Crystal  Space group  Case  Functional  Remark  Energy of substitution [eV]
Pb8S7Se  Cmmm  Cl substituting for S (site 2 of 3), 1 in 14  r2SCAN  doubtful  -0.15